{"compound": "ordered Ba0.5Sr0.5Ga3Al0.5In0.5", "space_group": "Imm2, #44", "method": "DFT-PBEsol", "ΔH_mix relative to BaSrGa6Al2 (P4mm) and BaSrGa6In2 (P4mm) [meV/atom]": 0.630}